Simulation summary

With HSE06-D3(BJ) on r2SCAN+rVV10 geometries, we obtain for one S atom on free-standing graphene with a trivacancy (remark: r2SCAN+rVV10 missed the one such barrier measured; bonds of the sheet break open; the top is a crossing of two spin states, not a saddle; partly strain, at r2SCAN+rVV10's lattice constant) a transition-state energy for permeation relative to the free atom of -5.79 eV and a penetration TS energy referenced to an adatom on the defect-free sheet of -5.26 eV.

Calculations on calcium and niobium co-doped ZrO2, monoclinic P21/c polymorph, 6.25% and 12.5% of cation sites respectively (fully relaxed Zr26Nb4Ca2O64 supercell, one special quasi-random structure) with HSE06 on r2SCAN+rVV10 geometries (remark: not checked against measurements) yield an energy referenced to the polar Pca21 structure of -72.8 meV per formula unit.

Calculations on splitting of Al(CH3)2* into co-products Al(CH3)* and CH3* on the (0001) face of cobalt with harmonic transition-state theory on r2SCAN+rVV10//rev-vdW-DF2 (remark: the same calculation in rev-vdW-DF2 missed its lab check on barriers) yield a log10 of the forward rate coefficient in s⁻¹ at 200 °C of 10.5, a log10 of the forward rate coefficient in s⁻¹ at 300 °C of 10.8, a log10 of the forward rate coefficient in s⁻¹ at 400 °C of 11.0 and a log10(k_rev/s⁻¹) at 300 °C, per site at unit coverages of 6.3.

With RPBE ΔSCF on r2SCAN+rVV10 geometries, we obtain for a C atom (bonded to 3 H and N; one of 6 alike) of intact adsorbed As(NMe2)3 on clean Cu(111) (adsorbate coverage of 1.14 per nm²) (remark: its lab check passed, but had no case like this; the hole is probably overscreened in this small cell) a C 1s BE (vs. EF, one-point calibration to experiment) of 285.76 eV.

Calculations on a substrate-free layer, 0.72 nm thick, parallel to the (100) plane of ditantalum silicide (space group I4/mcm, no. 140) (thickness 7 atomic layers, two Si-terminated surfaces, T = 300 K, I ∥ [001]) with RPBE on rescaled r2SCAN geometries (remark: not checked against measurements) yield a width-normalised Sharvin conductance GSh/W of 8.03 G₀/nm, a Sharvin conductance per unit area of 0.856 ×10¹⁵ S/m², a ballistic G/A as a fraction of the bulk value of 1.72 and a bulk-normalized conductivity (CRTA, same τ as bulk) of 1.88.

Calculations on a single Mn adatom on the Mg(0001) surface with GGA-PBEsol (remark: the same calculation in r2SCAN+rVV10 missed its lab check on metal adatoms) yield an energy of adsorption from the free atom (negative for stable adsorption) of -1.751 eV.

With B3LYP-D4/C-PCM, we obtain for the water-phase oxidation of Si-H in the SiGe model cluster Si(GeH3)3-H by H2O2 with HF (3 additional explicit water molecules, 1 M preassociated etchant, single-step oxidation) (remark: this method missed its lab check) a Gibbs energy change at 25 °C on going from the structure at the foot of the ωB97M-V barrier to the one at its top of 133.2 kJ mol⁻¹.

Calculations on wurtzite AlN with Si on 6.25% of the cation sites and compensating vacancies on 2.08% of the cation sites ((0001) film at +2% biaxial strain, one quasi-random Al44Si3N48 cell, uniform polarization reversal through the layered hexagonal structure) with GGA-PBEsol (remark: the same calculation in r2SCAN+rVV10 missed its lab check; real films switch at far lower fields) yield an intrinsic Ec from the steepest slope of the path (forward) of 24.8 MV/cm and an Ec,int from the path's maximum slope, backward direction of 24.9 MV/cm.

With HSE06 (partly with r2SCAN force constants) + T-matrix and Boltzmann transport, we obtain for interstitial N in 3C-SiC (space group F-43m) (charge +1, 2 unpaired electrons, no free-carrier scattering, 1e20 defects/cm³) (remark: the same calculation in r2SCAN missed its lab check on dopants that give free carriers; the defect's scattering is probably a little low; leaves out scattering by the defect's spin or reorientation; may not be converged in the phonon mesh; from a small supercell, whose images affect the defect strongly) a LTC at room temperature with a 20 nm boundary MFP of 31.8 W/(m·K), a LTC at room temperature with a 100 nm boundary MFP of 72.1 W/(m·K) and a LTC at room temperature with a 1000 nm boundary MFP of 129 W/(m·K).

With HSE, we obtain for interstitial H near the interface of Si4O5N2 on Si(001) (0.0 Å into the amorphous Si4O5N2 from interface 1, bonded to 1 Si at charge +1, bonded to 1 Si at charge -1) (remark: one site in one model; includes a wider rearrangement of the stack; its rebonding leaves an atom further out short of a bond; this method missed its lab check; includes rebonding) an ε_vert(0→+1) − EV(Si) of -0.03 eV, a Franck-Condon shift in the final state of the 0 → +1 charge transition of 0.45 eV and a ΔQ (+1/0) of 4.8 amu^½ Å.

With HSE, we obtain for the Y_Zr–Cl_O center in monoclinic zirconia (most favourable atomic arrangement for each defect charge) (remark: the supercell may bias an open shell's anisotropy; unreliable, as a carrier is only weakly bound; not checked against measurements) a change in charged-state formation energy at EF = VBM, q = -1, hydrostatic ΔV/V = -1.5% of 211 meV, a change in charged-state formation energy at EF = VBM, q = -1, hydrostatic ΔV/V = +1.5% of -228 meV, a strain-induced shift in formation energy under -2% in-plane biaxial strain on (001), q = -1, EF = E_VBM of 884 meV, a strain-induced shift in formation energy under +2% in-plane biaxial strain on (001), q = -1, EF = E_VBM of -727 meV, a ΔEf (q = -1, EF = E_VBM) at -1% strain under uniaxial stress along [100] of 84 meV and a ΔEf (q = -1, EF = E_VBM) at +1% strain under uniaxial stress along [100] of -93 meV.

With RPBE-D3(0) on r2SCAN+rVV10 geometries, we obtain for one O atom on free-standing graphene with a six-atom hole (one ring) whose 6 rim atoms are replaced by O (at the transition state for passing through) (remark: the top is that of leaving the landing site, not of the opening itself; changing places with one of the sheet's atoms may be far easier) a total magnetic moment μ_tot (spin contribution) of 1.98 μB.